First-principles data

AlPbO3 (P-31m); DSH+SOC; computed band gap: 1.64 eV
Mg4RhCd (P4/mmm); r2SCAN; computed band gap: 0.00 eV
tetragonal InAgS2, under +3% shear between [100] and [001]; HSE06; computed band gap: 1.51 eV; vs measured: unstrained InAgS2 (chalcopyrite, I-42d): band gap = 1.9 eV (direct, at unspecified low temperature, electroreflectance)
Ni2In-type GaPtMn; HSE06; computed band gap: 0.00 eV
In6NP2As3 (P3m1), +2% biaxial strain in the (0001) plane, other dimensions held; LDA; computed band gap: 0.00 eV
cubic perovskite SrSiO3, -0.8% [110] uniaxial strain; HSE06; computed band gap: 4.69 eV
CoIrNb (P6_3/mmc), +2.4% [11-20] uniaxial strain; PBEsol; computed band gap: 0.00 eV
ordered Cs0.5Rb0.5LiSnS2 (Cm); HSE06 (remark: doubtful: it relaxed to a cell whose proportions differ from the given one's by over 8%); computed band gap: 2.08 eV